Calculated properties

At the PBEsol level, HfTi3O8 [Cm] (+4.5% shear strain between [100] and [010]) shows a strain energy of 2.815 meV per atom and a shear stress of 1.618 GPa.
At the PET-OMat-S (machine-learned potential) level, HfTi2N3 [Immm] (ε_[100] = -1.2%, uniaxial) shows a strain energy of 1.713 meV per atom and a uniaxial stress (+ tensile, − compressive) of -4.441 GPa.
At the PBEsol level, Al3GaS6 [R3] ([0001] axis strained by +2.25%, remaining dimensions unchanged) shows a strain energy of 4.352 meV per atom and a uniaxial stress (+ tensile, − compressive) of 3.879 GPa.
According to rigid-ion Morse (force field), cubic perovskite BTO ([110], [001] shear strain component = +1.5%) has a strain energy of 1.175 meV per atom and a shear stress of 1.958 GPa.